Simulation summary

intermetallic MgTiNiCu (F-43m) by MACE-MPA-0 (machine-learned potential) → Voigt–Reuss–Hill shear modulus 36.75 GPa, Hill Young's modulus EH 98.87 GPa, second-order elastic constant C11 132.0 GPa, second-order elastic constant C12 93.62 GPa, second-order elastic constant C44 56.71 GPa, Poisson's ratio νH in the Hill approximation 0.345
barium cadmium copper phosphide (BaCdCu₂P₂) (P-3m1) by r²SCAN (remark: doubtful) → c lattice constant 8.023 angstrom, mean distance between the cadmium site and the 12 closest atoms 2.880 angstrom